Calculated properties

transition-state theory on HSE06-D3(BJ)//r²SCAN+rVV10 predicts that the reaction O-H* + RuO4 → O-RuO3(OH)* at a full inhibitor layer of 2,2,6,6-tetramethyl-3,5-heptanedione (enol) (bound by Hthd + OH* → C11H19O2* + H2O; 1.4 per nm²) on amorphous SiO2 with 4.1 OH per nm² (1.45 nm² cell, gas at 10 Pa) (remark: not checked against measurements; one patch of a glass that a learned potential made; the product can fall back, so it assumes a further step that takes 1 s; the reference layer relaxed to a lower form; the slab has a lower form; with estimated vibrations) has a common logarithm of the net per-site reaction rate in s⁻¹ at 150 °C, competition from other reactions ignored of -22.1, a common logarithm of the net per-site reaction rate in s⁻¹ at 250 °C, competition from other reactions ignored of -20.2 and a common logarithm of the net per-site reaction rate in s⁻¹ at 350 °C, competition from other reactions ignored of -18.9.